Computed values

Task: estimate the LAK on r²SCAN geometries result for an O atom (bonded to 1 Ga and 3 Zn at 1.88 to 2.25 Å) in amorphous mixed oxide of indium, gallium and zinc in the atomic proportions 1:3:6 (defect-free, quenched sample 2) (remark: such values missed their lab check; a learned potential made the glass; the sign means little, as η is near 1).
Answer: ¹⁷O NMR quadrupolar coupling parameter C_Q 2.75 MHz

Task: estimate the transition-state theory on rev-vdW-DF2//r²SCAN+rVV10 (no better than guessing on published processes) result for the initial uptake of tricarbonyl(trimethylenemethane)ruthenium after the inhibitor trimethoxy(propyl)silane (100 Pa; a layer with a one-molecule gap in each cell wherever it stays) on amorphous Si3N4 with 4.3 NH2 and 4.3 NH per nm² versus amorphous SiO2 with 4.1 OH per nm² (precursor at 10 Pa) (remark: this method missed its lab check on sticking probabilities; first steps on ideal surfaces, not a film's selectivity; one patch of a glass that a learned potential made; the limits are for a further step that takes 1 s or no time; the reference surface relaxed to a lower form; the slab has a lower form; this approach missed its lab check on selectivity).
Answer: log₁₀ of uptake rate on Si3N4 over SiO2 (lower limit, 150 °C) -6.4, log₁₀ of uptake rate on Si3N4 over SiO2 (lower limit, 250 °C) -6.5, log₁₀ of uptake rate on Si3N4 over SiO2 (lower limit, 350 °C) -5.2, upper bound on log10(r_Si3N4/r_SiO2) at 150 °C -1.2, upper bound on log10(r_Si3N4/r_SiO2) at 250 °C 1.4 and upper bound on log10(r_Si3N4/r_SiO2) at 350 °C 3.4

Task: estimate the DFT (r2SCAN) result for a magnesium atom occupying a hafnium lattice site complexed with an oxygen vacancy in monoclinic HfO2 [P21/c] (in its lowest form at each charge) (remark: its two charges lie on unlike sites or axes; not checked against measurements).
Answer: ε(0/-) − Ev 3.63 eV, linear pressure coefficient of ε(0/-1) − E_VBM 9 meV/GPa and ∂(E_CBM − ε(0/-1))/∂P -3 meV/GPa

Q: What does RPBE give for molybdenum-on-aluminum-site plus aluminum monovacancy pair in Mo3Al [Pm-3n] (remark: the same calculation in r2SCAN missed its lab check on diffusion in compounds)?
A: The diffusion energy barrier is 3.47 eV and the sum of defect formation energy and migration barrier, stoichiometric crystal at 300 °C is 7.61 eV.